La3Y2Au3, (001) film, ca. 11 Å thick, in the ordered crystal's own setting, outermost Y sites occupied by Gd; HSE06; theoretical band gap Eg: 0.0 eV
Mn2V2Cr3Ru (Pmmm); PBEsol (remark: doubtful); mean nearest-neighbour (NN) distance of manganese for a coordination number of 8: 2.485 Å
TiNb5Ge2 (Amm2); r2SCAN+D3(BJ)-ATM; formation enthalpy: -0.3 eV atom⁻¹
CoNi2Cu (R-3m), (11-20) slab, slab thickness = 3.7 Å; EAM (force field); surface energy σ: 2.0 J m⁻²
Mo3InS3 (P6_3/m), (0001) slab, slab thickness = 6.6 Å; PBEsol; surface energy σ: 1.1 J m⁻²
Rh2NiGe (Fm-3m); MACE-MPA-0 (machine-learned potential); incompressibility: 227 GPa
Ga5AlN6 (Pmm2), neutral Ga vacancy (site 2 of 3), 48-atom host supercell; HSE06; theoretical largest Eg near the Fermi energy: 1.228 eV; theoretical electronic gap between occupied and empty levels: 0.940 eV; total magnetic moment per cell: 3 Bohr magnetons; largest atomic spin magnetic moment: 0.599 Bohr magnetons
Nb3W (R-3m); PET-MAD-S 1.6 (machine-learned potential) (remark: without LO-TO splitting); highest-frequency Γ mode without LO–TO splitting: 187 cm^-1
InAlSe2 (C2/c), (001) surface, 9.8 Å film; HSE06; theoretical band gap Eg: 1.9 eV
YIn6 (P4/nbm); PET-MAD-S 1.6 (machine-learned potential); average volume per atom: 26 Å^3/atom
FePtNi2 (I-4m2), (100) slab, slab thickness = 7.3 Å; mTASK; net magnetic moment μ: 1.4 μB/atom
Pd5Te (C2/m), (110) surface, 9.2 Å film; optB86b-vdW; work function φ: 5.1 eV
Al2B4As3PSb2 (Cm); r2SCAN; formation enthalpy: 0.0 eV atom⁻¹
Zr3Mn2Au (P4/mmm), neutral Zr vacancy (14-fold site), 24 atoms per supercell, pure elements as reference; HSE06 (remark: doubtful: it includes the strain energy of another functional's geometry); formation enthalpy: -3.0 eV
SrMnF5 (C2/c); r2SCAN (remark: not the ground state); largest atomic spin magnetic moment: 3.409 Bohr magnetons
InGa2P2As (P3m1), Si substituting for As (site 2 of 2), 1 in 6; HSE06; substitution energy: 1.9 eV
HfTiGe2O8 (Imm2), neutral O vacancy (site 2 of 4), 24 atoms per supercell, pure elements as reference; MACE-MPA-0 (machine-learned potential); formation enthalpy: 3.9 eV
Sr3In4Ge2 (C2/m), (110) slab, slab thickness = 17.2 Å; HSE06; work function φ: 3.4 eV
Ni9ZnGa2 (P4/mmm), neutral Ga-on-Ni antisite (site 3 of 4), 48-atom cell; PBEsol; electronic DOS in a window of about ±0.4 eV centered on the Fermi energy: 1.036 states/eV per atom; spin polarisation in the vicinity of the Fermi level: -25.38 %; total magnetic moment per cell: 8.514 Bohr magnetons; largest atomic spin magnetic moment: 0.406 Bohr magnetons
CaAu (Cmcm), neutral Au vacancy, 24-atom host supercell; LDA; electronic DOS in a window of about ±0.4 eV centered on the Fermi energy: 0.551 states/eV per atom
γ-PdCl2; r2SCAN+rVV10; electron effective mass m*: 0.63 mₑ
LiH2AsOF6 (Imma), Mg at the Li position, on 1 of 4 sublattice sites; r2SCAN (remark: doubtful: two programs disagree under PBEsol); substitution energy: -0.2 eV
Mg2SeTe (R-3m), (11-20) surface, 8.0 Å film; PBEsol; theoretical lowest direct bandgap: 1.090 eV
Mg2YBiO6 (R3); DD-r2SCANH (remark: doubtful); theoretical largest Eg near the Fermi energy: 4.321 eV
Ta3VCr7Al (P3m1); LDA; electronic DOS in a window of about ±0.4 eV centered on the Fermi energy: 0.882 states/eV per atom
EuCd11 (I4_1/amd), neutral interstitial He, 24-atom host supercell; PBEsol (remark: doubtful); electronic DOS in a window of about ±0.4 eV centered on the Fermi energy: 0.574 states/eV per atom
WMoSe2Te2 (C2/m), sheet, 1L nanosheet; LDA (remark: doubtful); electron affinity χ: 4.3 eV
Y4AlS3 (Cmmm), Ga at the Al position, on 1 of 4 sublattice sites; r2SCAN; substitution energy: -1.1 eV
ZrPdNiSn (F-43m), neutral Zr vacancy, 32-atom host supercell; r2SCAN; average displacement of first-nearest-neighbor atoms away from the defect site: 0.122 Å; maximum host-atom displacement: 0.171 Å
MnCo2Sn (Fm-3m), Pb substituting for Sn, 1 in 8; PBEsol+DMFT; largest local d moment surviving at long times in the paramagnet: 3.578 Bohr magnetons; max. d-shell μ_inst: 3.723 Bohr magnetons
Cu5Si (Cm), neutral Si-on-Cu antisite defect (site 3 of 5), 36-atom host supercell; r2SCAN+D3(BJ); electronic DOS in a window of about ±0.4 eV centered on the Fermi energy: 0.272 states/eV per atom
ScAsO4 (Cmcm); PBEsol; direction-averaged hole mass mh (harmonic mean): 2.531 mₑ; Hill-averaged shear modulus GH: 47.45 GPa; Hill-averaged Young's modulus: 119.2 GPa; maximum zone-centre vibrational frequency of the computational cell: 898.0 cm^-1; Poisson's ratio (Voigt–Reuss–Hill average): 0.256; longitudinal sound speed in the polycrystalline material: 6.030 km s⁻¹